First-principles data

## TiRuCoGa [F-43m, cubic]
HSE06 results
cell volume per atom: 12.9 Å3/atom

## YWN3 [R3c], at 5 GPa
TM results
cell volume per atom: 11.9 Å3/atom

## RbBeSb [P-6m2, hexagonal]
PET-OMAD-S (machine-learned potential) results
cell volume per atom: 28.7 Å3/atom

## Cs2NaInCl4 [P2/m, monoclinic]
r2SCAN results
cell volume per atom: 34.5 Å3/atom

## Sn2Ge4Se2Te3S [Cm]
r2SCAN results
cell volume per atom: 27.3 Å3/atom

## BeHg4Se5 [I-4, tetragonal], biaxial ε∥ = -2%, (001) plane
vdW-DF2 results
cell volume per atom: 29.6 Å3/atom

## LaZn3 [Pmmn, orthorhombic]
r²SCAN+SOC results
cell volume per atom: 20.8 Å3/atom

## half-Heusler TiPtGe, biaxial ε∥ = -3%, (110) plane
MACE-MPA-0 (machine-learned potential) results
cell volume per atom: 17.4 Å3/atom

## RhAsSe [P213, cubic], biaxial ε∥ = +0.75%, (111) plane
PET-OMAD-S (machine-learned potential) results
cell volume per atom: 17.5 Å3/atom

## HfPt3S8 [P-3m1, trigonal], biaxial ε∥ = +3%, (0001) plane
r²SCAN+D3(BJ) results
cell volume per atom: 19.8 Å3/atom

## BeZnSeTe [R3m, rhombohedral]
PET-OMat-S (machine-learned potential) results
cell volume per atom: 23.1 Å3/atom

## CaMg2S3 [P-3m1, trigonal]
r2SCAN results
cell volume per atom: 19.3 Å3/atom